Calculated properties

| Compound | System | Method | Remark | Result |
|---|---|---|---|---|
| AlMe2Cl adsorbed on bare rutile GeO2(110) | coverage 0.93 per nm², reacted: split into AlCH3Cl (on O) and CH3 (on Ge), 1 Al-C bond opened | RPBE-D3//r2SCAN+rVV10 | not checked against measurements; depends on the slab's thickness; counts from the monomer, though the vapour can be largely dimers; other products may be lower | reactive adsorption energy from the gas (negative if exothermic) -3.43 eV |
| a-InGaO (In:Ga = 3:1) | O atom (of a hydroxyl; neighbours Ga at 2.12 Å (which has 5 O), In at 2.23 Å (5 O), In at 2.25 Å (5 O); H at 0.989 Å; 0.99 Å from the defect) at interstitial H (charge +1; as a hydroxyl; nearest metals In at 2.4 Å, Ga at 2.6 Å, In at 2.7 Å, In at 2.9 Å and Ga at 3.2 Å), convolved with a 1 eV broadening function, energies calibrated on the observed peak of ZnO | r2SCAN with a full core hole | not checked against measurements; a learned potential made the glass | peak cross-section of the O K-edge absorption (1st of 3 peaks) 0.91 Mb; peak cross-section of the O K-edge absorption (2nd of 3 peaks) 1.47 Mb; peak cross-section of the O K-edge absorption (3rd of 3 peaks) 0.98 Mb |
| gaseous ScCl3(NH3) | name: amminetrichloroscandium | r2SCAN-D4//ωB97X-D3(BJ) | not checked against measurements | vertical ionization energy 10.21 eV; adiabatic ionization energy 9.97 eV; vertical electron affinity 0.40 eV; adiabatic electron affinity 0.67 eV; anion vertical detachment energy 1.43 eV |
| net deposition reaction MoF5 (g) + 5⁄2 HCHO (g) -> Mo (s) + 5⁄2 CO (g) + 5 HF (g) | - | r2SCAN+rVV10//rev-vdW-DF2 | this method missed its lab check, putting depositions too far uphill | electronic reaction energy 2.00 eV; reaction free energy with each gas at 1 bar (200 °C) -0.55 eV; reaction free energy with each gas at 1 bar (300 °C) -1.05 eV; reaction free energy with each gas at 1 bar (400 °C) -1.56 eV |
| a shorted capacitor of wurtzite GaN (0001) between Ta-ended TaC(111) electrodes | 8 cation planes thick, rock-salt TaC strained to fit the film, single domain, planes counted from the interface that the polarization points away from | r2SCAN+rVV10 | not checked against measurements; an interface reacted | out-of-plane polar cation-anion offset in cation plane 7 0.65 Å; out-of-plane polar cation-anion offset in cation plane 8 -1.89 Å |
| a free-standing (101) film of 7 cation layers cut from rutile (P42/mnm) TiO2 | bare | r2SCAN+rVV10 | not checked against measurements | spacing between cation layers 1 and 2 (counted from the surface, mean of both faces) 2.355 Å; spacing between cation layers 2 and 3 (counted from the surface, mean of both faces) 2.550 Å; spacing between cation layers 3 and 4 (counted from the surface, mean of both faces) 2.459 Å |
| In-Ga-Zn oxide (amorphous, 5:1:3 metal atomic ratio) | Ga atom (bonded to 5 O; 2.60 Å from the defect) at an O vacancy (charge 0; the missing O was bonded to 3 In and 1 Ga; nearest metals In at 2.0 Å, In at 2.1 Å, In at 2.3 Å, Ga at 2.6 Å and In at 3.5 Å) | DFT (r2SCAN) | not checked against measurements; a learned potential made the glass; it may ionize in a larger cell; with the core hole its sign may differ | initial-state Ga 1s binding-energy shift (relative to its element's mean in the defect-free film) 0.28 eV; initial-state Ga 1s binding-energy shift (relative to the same atom without the defect) 0.22 eV |
| unsupported 8-cation-layer (110) slab cleaved from ferroelectric o-Hf0.5Zr0.5O2 (Pca21) | polar axis: c, ordering: alternate Hf/Zr planes, surface substitution: O → 2 Cl, count on each face: 1 per 37 Å² cell | one-shot HSE06 on r2SCAN+rVV10 orbitals and geometries | not checked against measurements | surface energy (mean of both faces, relative to the crystal and free HCl and H2O at 0 K) 0.48 J/m²; energy relative to the bulk monoclinic (P21/c) phase and free HCl and H2O at 0 K 203.8 meV per cation; energy of the crystal that it was cut from relative to the bulk monoclinic (P21/c) phase 66.7 meV per cation; energy change from the bare film (per O replaced by 2 Cl, taking up HCl and giving off H2O, negative if favorable) -2.562 eV; change in ionisation energy from the bare film (from the bulk band edge, mean of both faces) 2.72 eV |
| dried amorphous SiO2, with strained, exposed Si and 1.4 free OH per nm² | surface O atom (bonded to Si, and to Al of the adsorbate; 0.9 Å below the adsorbate-free surface's top heavy atom) beside reacted AlMe2Cl (split into CH3AlCl (on O) and CH3 (on Si)), coverage 0.69 per nm² | HSE06 ΔSCF on r2SCAN+rVV10 geometries | its lab check passed, but had no case like this; one small patch, and a learned potential made the glass; the surface is metastable, as it has a lower form; other products may be lower | core-level O 1s binding energy (from the vacuum level of the adsorbate-free surface, calibrated to one measured line) 537.38 eV; core-level O 1s binding-energy shift (relative to the substrate's own line) -0.78 eV |
| Si-substituted Hf0.5Zr0.5O2 (monoclinic, P21/c) with a Si cation fraction of 6.25% | in-plane cell vectors of the polar phase's (001) plane scaled by -2% biaxial strain, own orientation of lowest energy, one special quasi-random Hf15Zr15Si2O64 cell | DFT (PBEsol) | not checked against measurements; the monoclinic phase is strongly distorted | shortest edge of the pseudocubic cell 4.918 Å; middle edge of the pseudocubic cell 5.177 Å; longest edge of the pseudocubic cell 5.398 Å |
| ZrO2 in the polar orthorhombic Pca2_1 phase | (001) film, -1% biaxial strain, homogeneous switching via the tetragonal phase | HSE06 on r2SCAN+rVV10 geometries | not checked against measurements | switching barrier 42.6 meV per formula unit |
| the reaction cyclo[CH(SiCl3)CHCHCHCH]* → (Cp)* + SiCl3* on Si-terminated TaSi2(10-12) | - | harmonic transition-state theory on rev-vdW-DF2 | this method missed its lab check on barriers | log10 of the forward rate constant in s⁻¹ (200 °C) -3.1; log10 of the forward rate constant in s⁻¹ (300 °C) -0.2; log10 of the forward rate constant in s⁻¹ (400 °C) 1.9; log10 of the backward rate constant in s⁻¹ (300 °C, per site at unit coverages) -3.9; log10 of the reaction probability per collision from the gas (300 °C) -8.5 |